Computed values

aqueous-phase Si–O bond scission by HF + H₃O⁺ in the SiGe model cluster SiH(GeH₃)₂-OH, microsolvated by 3 additional H2O, c(preassociated etchant) = 1 mol/L, associative path by ωB97M-V/C-PCM//B3LYP-D4 (remark: this method missed its lab check; the change with temperature is unreliable) -> base-10 logarithm of the per-bond Eyring rate in s⁻¹ at 80 °C and a pre-associated etchant concentration of 1 mol L⁻¹ 4.4
Zr substituting for Cu at the Σ5 (310)[001] symmetric tilt grain boundary in θ-CuAl₂, substitutional solute on the Cu sublattice at the boundary plane, 0.91 nm²/solute by DFT-r2SCAN (remark: not checked against measurements; a lower, rearranged form isn't counted; may depend strongly on the coverage) -> segregation energy relative to a substitutional site in bulk CuAl₂ (negative = favorable segregation) -0.51 eV
orthorhombic Ni₂Si (space group Pnma), W impurity, rich limits from the elemental reference phases or the onset of spontaneous vacancy formation, neglecting secondary compound phases by RPBE on r2SCAN geometries (remark: not checked against measurements; this route is in doubt) -> equilibrium Ea for interstitial diffusion from the ground-state site, Ni-rich 4.44 eV, equilibrium Ea for interstitial diffusion from the ground-state site, Si-rich 5.06 eV
Ga diffusion along the coincidence interface of Rh(111) with Al-terminated α-Al2O3(0001), matched at 3:1 surface cells, rotated by 30°, Al2O3 strained by -2.2% and -2.2% by DFT-r2SCAN (remark: this method missed its lab check; an idealized interface; the cell's two interfaces act on each other across the thin layer) -> Ga_Rh–V_Rh pair migration barrier along [1̄01] 1.52 eV, Ga_Rh–V_Rh pair migration barrier along [12̄1] 1.52 eV
NbB2 (space group P6/mmm), Sc migration by the vacancy mechanism, on Nb's site, paired with a vacancy of Nb by DFT-r2SCAN (remark: not checked against measurements; the ideal crystal is unstable in this method) -> solute–vacancy binding energy (positive = attractive) 0.02 eV
an antiparallel bilayer of MgCl2 on HfS2 in AbC BaC stacking, sites lettered from the bottom, anions in capitals, strained to a common lattice by rev-vdW-DF2 (remark: not checked against measurements) -> valence band edge referenced to the upper vacuum level -6.450 eV, CBM energy referenced to the top-surface vacuum level -5.256 eV
wurtzite AlN with Mg on 8.33% of the cation sites and Zr on 8.33% of the cation sites, (0001) film at +1% biaxial strain, one quasi-random Al40Mg4Zr4N48 cell, lowest unconstrained path found for polarization reversal in 48 formula units by DFT-r2SCAN (remark: not checked against measurements) -> ferroelectric switching energy barrier 73.0 meV per formula unit
amorphous Si3N4 with 4.3 NH2 and 4.3 NH per nm², etch step (*N)3Si(OH) + H2O(g) → (*N)2Si(OH)2 + *NH (H2O breaking the Si-N back bond), at the Si that starts bonded to O at 1.65, N at 1.73, N at 1.78 and N at 1.79 Å, whose 1.79 Å bond breaks, 1.16 nm² cell by r2SCAN+rVV10 (remark: its edge-sharing tetrahedra may be unusually reactive; one patch of a glass that a learned potential made; one site of one small amorphous model; the surface is metastable, as it has a lower form) -> d(Si–O) of the new bond in the product 1.65 Å, d(N–H) of the new bond in the product 1.01 Å